## missing arsenic atom near the interface of Al₀.₂₅Ga₀.₇₅As coherently grown on GaAs(001), 3.5 Å into the GaAs from interface 1, site bonded to 4 Ga
TASK results
remark: one site in one model; the defect moves or rebonds away from this site; not converged with the cell's size; the same calculation in HSE06 missed its lab check
thermodynamic charge transition level ε(-1/-3) referenced to the GaAs valence band maximum: 0.79 eV

## a layer of atomic H on the Si/Ti-terminated TiSi(210) surface, axes b < c < a, 10.3 H atoms/nm²
BEEF-vdW on rescaled rev-vdW-DF2 geometries results
remark: the same calculation in rev-vdW-DF2 missed its lab check on pure metals
Ē_ads per H atom (½ H₂(g) reference, negative = exothermic): 0.03 eV

## bare β-Si₃N₄(10-10) slab, etch step HCl(g) → Cl (on 1 Si) + H (on 1 N) (HCl splitting its H-Cl bond, starting over Si and N), 1.32 nm² surface cell
rev-vdW-DF2//r2SCAN+rVV10 results
remark: not checked against measurements
E(product) − E(separated reactants): -3.97 eV

## regular Si-O bond near the interface of amorphous-SiO₂-supported orthorhombic HfO₂(100), 0.6 Å into the amorphous SiO2 from interface 1, total charge 0, reaction: Si-O + H2 → Si-H + H-O
HSE results
remark: one path at one site in one model; may include a change elsewhere in the stack; not checked against measurements
forward activation energy: 2.80 eV
E_a,rev: 0.63 eV
energy change of the reaction (products minus reactants): 2.17 eV

## Si diffusion along the Σ17 (530)[001] symmetric tilt grain boundary in bcc W
r²SCAN results
remark: this method missed its lab check
E_a along [001], with any defect formation energy included: 2.19 eV
E_a along [3-50], with any defect formation energy included: 3.29 eV

## hydroxyl-terminated α-Al₂O₃(0001) (15.3 μ-OH/nm²), band of the O-H stretch of OH bonded to two Al (the higher in wavenumber of 2 such; 2 modes per cell) at the reacting site before the step O-H* + RuCp2 → O-Ru(C5H5)* + CpH, cell area 1.4 nm²
GGA-PBEsol results
remark: not checked against measurements
IR intensity per cell with the field normal to the surface: 23 km/mol

## homogeneous gas-phase protolytic reaction between RuOF₄ and HBr producing RuOBrF₃ and HF
ωB97M-V//ωB97X-D3(BJ) results
Eckart tunneling coefficient of the highest-lying transition state at 100 °C: 1.3
Eckart tunneling coefficient of the highest-lying transition state at 200 °C: 1.2
Eckart tunneling coefficient of the highest-lying transition state at 300 °C: 1.1
Eckart tunneling coefficient of the highest-lying transition state at 400 °C: 1.1

## Ar at the Cu/β-Si₃N₄ coincidence phase boundary, (111) plane of Cu against (0001) plane of β-Si₃N₄, one impurity atom per 0.50 nm², near-coincidence match of 9:1 surface cells, in-plane rotation 0°, misfit accommodated by straining Si₃N₄ -0.3% and -0.3%
GGA-PBEsol results
remark: the same calculation in r2SCAN missed its lab check; an idealized interface, with no sites tried inside the Si3N4; the conductor would break within itself first; the fracture surfaces are metastable; includes a transfer of charge that parted faces wouldn't have
free-surface minus interface segregation energy per solute atom (Rice-Wang, negative = embrittling), with the solute on the Si₃N₄ fracture surface: -3.72 eV

## hydroxylated rutile SnO₂(110) with 4.7 terminal and 4.7 bridging OH groups per nm², reaction O-In(NMe2)2* + H2O → O-In(NMe2)(OH)* + HNMe2 (co-reactant's ligand exchange; following O-H* + In(NMe2)3 → O-In(NMe2)2* + HNMe2; the grafted In is bonded to one O and one OH of the surface), 1.29 nm² surface cell
transition-state theory on r2SCAN+rVV10 results
remark: this method missed its lab check on barriers; sensitive to the slab's thickness; the products lie above the transition state; the starting fragment isn't quite the equation's
log10[k(100 °C)/s⁻¹], starting from the adsorbed state: 7.0
log10[k(200 °C)/s⁻¹], starting from the adsorbed state: 8.2
log10[k(300 °C)/s⁻¹], starting from the adsorbed state: 9.1
log10[k(400 °C)/s⁻¹], starting from the adsorbed state: 9.7

## hydrogen interstitial (H_i) in amorphous Sn-Zn oxide with Sn:Zn = 1:2, mean across samples
DD-PBE0 results
remark: a learned potential made the glass; not checked against measurements
thermodynamic transition level (+1/-1) below E_C (most favorable site per charge state, only hydride configurations at q = -1): -0.42 eV

## charge-compensated Gd-doped tetragonal Hf₀.₅Zr₀.₅O₂ (P42/nmc) with Gd on 12.5% of cation sites and vacancies on 3.12% of O sites, lattice-matched to the polar phase's (111) plane under -2% biaxial strain, own minimum-energy orientation, cation disorder from a single Hf₁₄Zr₁₄Gd₄O₆₂ SQS
r²SCAN results
remark: the same calculation in r2SCAN+rVV10 missed its lab check; the tetragonal cell is distorted, and is tetragonal only on average; nearer to cubic than to tetragonal
energy referenced to the polar Pca21 film: -30.9 meV per formula unit

## gaseous SiCl3(hmds), name: (bis(trimethylsilyl)amino)trichlorosilane
binary-encounter-Bethe (BEB) theory on Hartree-Fock orbitals with an ωB97M-V threshold results
remark: not checked against measurements
ionization rate constant K_iz for Maxwellian electrons at T_e = 2 eV: 5e-16 m³/s
ionization rate constant K_iz for Maxwellian electrons at T_e = 3 eV: 5e-15 m³/s
ionization rate constant K_iz for Maxwellian electrons at T_e = 5 eV: 3.9e-14 m³/s
ionization rate constant K_iz for Maxwellian electrons at T_e = 10 eV: 2.3e-13 m³/s

## first transition state in the aqueous cleavage of the Si-O bond of Si(CH3)2-O in the ring Si(CH3)2O(SiH2O) (a cluster model of a low-k organosilicate) by HF with H3O⁺, 3 further explicit waters, etchant at 1 mol/L, its parts already together, associative path; at this point: Si-F forms and H transfer
B3LYP-D4/C-PCM results
Si(central)–O(leaving) bond length: 1.742 Å
imaginary frequency magnitude: 153 cm-1
incipient Si–F bond length: 2.268 Å
attack angle relative to the bond to the leaving group: 81 deg

## MFM capacitor at 0 V (ferroelectric: tetragonal P4mm PbTiO₃ (001), both electrodes: Ir (001)), 16 cation planes thick, ending in TiO2 below and PbO above, fcc Ir strained to fit the film, abrupt single-domain model, at the bottom electrode
RPBE on r2SCAN+rVV10 geometries results
remark: the same calculation in r2SCAN+rVV10 missed its lab check; carriers spilled into the film in r2SCAN+rVV10, so barriers and fields reflect a pinned band edge, not the interface; includes any change in the interface's bonding
n-type SBH difference between polarization states (away from minus toward the electrode): 1.04 eV

## Sc at the Σ3 symmetric tilt GB (coherent twin, plane (112), axis [1-10]) in bcc Mo, 1.37 solute atoms/nm²
GGA-PBEsol results
remark: the same calculation in r2SCAN missed its lab check; the solute's site lies off the boundary plane
minimum segregation energy over all sites, relative to the most stable bulk Mo site (negative if bound): 0.04 eV

## amorphous In-Zn oxide (In:Zn = 5:1), In atom (neighbours O at 2.15, 2.17, 2.21, 2.25 and 2.30 Å; H at 1.88 Å; nearest metal In at 3.07 Å; 1.88 Å from the defect) at an O vacancy holding one H (charge +1; as H on metal; the missing O was bonded to 3 In; nearest metals In at 1.9 Å, In at 2.0 Å, In at 2.1 Å, Zn at 3.5 Å and In at 3.5 Å)
LAK ΔSCF on r2SCAN geometries results
remark: not checked against measurements; a learned potential made the glass; without the cell's charged background, about 0.2 eV higher per unit of positive charge
In 3d chemical shift in binding energy, referenced to the average of all In sites in the defect-free film: 0.17 eV

## o-HfO₂ (Pca2₁), Ta replacing Hf complexed with C replacing O, charge +3, at a 3-fold site of O, C1 symmetry, local vibrational mode: the only one
r²SCAN results
fractional contribution of the defect's carbon atom to the kinetic energy of the mode: 0.82
mode kinetic energy fraction on O at 1.49 Å from the defect's C: 0.09
mode kinetic energy fraction on O at 1.51 Å from the defect's C: 0.05

## a single Sn adatom on Ni(100)
transition-state theory on RPBE results
remark: the same calculation in r2SCAN+rVV10 missed its lab check on barriers
k_hop per path along the easiest direction (T = 25 °C): 57000 s⁻¹
k_hop per path along the easiest direction (T = 100 °C): 1.9e+06 s⁻¹
k_hop per path along the easiest direction (T = 250 °C): 1e+08 s⁻¹
k_hop per path along the easiest direction (T = 400 °C): 9.2e+08 s⁻¹

## reaction AlH(CH3)2* → Al(CH3)2* + H* on Al-terminated γ-TiAl(110) precovered with 3.7 CH3CH(CH3)O per nm², surface cell area 1.37 nm²
r2SCAN+rVV10//rev-vdW-DF2 results
remark: this method puts whole depositions too far uphill; an adsorbed state may be short-lived; the layer rearranges into a higher form than its reference, and a lower one may exist; the search may have missed a lower arrangement of the layer; the slab's lower magnetic state isn't used
Δ_rE for separately adsorbed species: -1.06 eV

## amorphous In-Ga-Zn oxide (In:Ga:Zn = 1:3:6), Ga atom (with a share of the trapped electrons; neighbours O at 1.92, 1.93 and 1.94 Å; nearest metal Zn at 2.41 Å; 3.89 Å from the defect) at an O vacancy holding one H (charge -1; as H on metal; the missing O was bonded to 1 Ga and 3 Zn; nearest metals Ga at 1.8 Å, Zn at 2.0 Å, Zn at 2.0 Å, Zn at 2.6 Å and In at 3.3 Å)
HSE06 on r2SCAN geometries results
remark: such values missed their lab check; a learned potential made the glass; it may ionize in a larger cell; metals trap two of the electrons, and in HSE06 such forms are almost never as stable as charge +1; the sign means little, as η is near 1
⁷¹Ga quadrupole coupling C_Q (eQV_zz/h): -20.6 MHz
electric field gradient asymmetry parameter: 0.82

## hydroxylated m-ZrO₂(-111) at a bridging OH coverage of 4.5 nm⁻², C atom (bonded to 2 C and F) of intact adsorbed hexafluorobutadiene, θ = 0.75 nm⁻²
r2SCAN on r2SCAN+rVV10 geometries results
Bader atomic charge q(C) in the electronic ground state: 0.74 e
Bader charge on core-ionised C, counting the hole's positive charge: -0.59 e
adsorbate's uptake of Bader electrons in response to core ionisation (overstates the charge transfer): 0.21

## the aqueous cleavage of the Si-O bond of SiF3-OSi(OH)3 (a cluster model of SiO2) by water, no further explicit waters, etchant at 1 mol/L, associative path
DLPNO-CCSD(T)/CBS//B3LYP-D4 plus ωB97M-V/SMD solvation results
remark: this method missed its lab check
Gibbs free energy of activation ΔG‡ at 25 °C for the greatest climb from the reactants or any previously reached minimum: 128.4 kJ/mol
common logarithm of the transition-state theory (TST) rate per bond per second in pure water at 25 °C: -9.7

## diamond cubic Si (Fd-3m), Na in an interstitial position complexed with substitutional Zn, charge 0, spin 1/2, about Cs symmetry, nucleus: Si with 4 Si at 2.35 to 2.36 Å, 3.75 Å from the atom with the most spin, mean of 2 alike
HSE results
remark: probably depends on the cell's size; the isotropic part lacks core polarization
²⁹Si A-tensor principal component of least magnitude: -9.15 MHz
²⁹Si hyperfine parameter A_2 (principal values ordered by magnitude): -9.68 MHz
²⁹Si principal hyperfine coupling constant of largest magnitude: -24.9 MHz

## *RuOF₄ → *RuOF₃ + *F on Ru(0001) predosed with aluminum to 13.8 atoms nm⁻², surface cell area 1.02 nm²
r2SCAN+rVV10//rev-vdW-DF2 results
remark: the same calculation in rev-vdW-DF2 missed its lab check on clean surfaces' barriers; further bonds break past the saddle
apparent activation barrier, referenced to the gas-phase reactant: -8.43 eV
change in apparent activation energy relative to the clean surface, both measured from the gas phase: -3.34 eV